1. CaSc₂O₄ (Cmcm): DFT-r2SCAN net moment 0.00 μB/atom
2. NaPrSe₂ (R3̄m): r2SCAN+rVV10 (remark: 4f moments left out) net moment 0.00 μB/atom
3. Mg₂(CN₂)Cl₂ (C2/m), ISPIN = 1: DFT-r2SCAN bulk modulus 64 GPa
4. RbCuCoF₇ (Pc): r2SCAN+U volume 13.5 Å³/atom
5. Na2HgMoF4 (I4/mmm): DFT-HSE06 energy of formation -2.10 eV/atom
6. BaLaTa₂N₅ (P4/mmm): DFT-HSE06 computed band gap 0.00 eV
7. EuPt₂Al₂ (Fmmm): DFT-r2SCAN largest atomic moment 6.78 μB, magnetisation 0.85 T, size of the spin polarisation at Fermi level 30 %, lead of parallel spins over the best other order 8 meV per magnetic atom
8. KSr₂SbI₂ (P3̄m1): DFT-HSE06 computed least direct gap 2.00 eV
9. NaBC (P6₃/mmc): r2SCAN+rVV10 lowest optical vibration at Γ 165 cm⁻¹, highest vibration at Γ, with the longitudinal shift 1166 cm⁻¹
10. trirutile LiNiFeF₆ (P4₂nm): r2SCAN+U density 4.00 g/cm³, energy above competing phases -11 meV/atom
11. ZnCrS₂ (Pm): DFT-r2SCAN density 3.77 g/cm³, energy above competing phases 161 meV/atom, cohesive energy 3.51 eV/atom, states at Fermi level 0.22 per eV per atom
12. LaMnSbO (P4/nmm): DFT-PBE volume 21.3 Å³/atom
13. Be₄WN₄ (R3m): DFT-PBE net moment 0.00 μB/atom
14. Ga₂Cr₃O₈ (P1̄): r2SCAN+U density 5.56 g/cm³, energy above competing phases 56 meV/atom
15. BaCa2TiO5 (I4/mcm): r2SCAN+U energy of formation -3.25 eV/atom
16. LiNpO₄ (C2/m), ISPIN = 1: DFT-r2SCAN volume 12.2 Å³/atom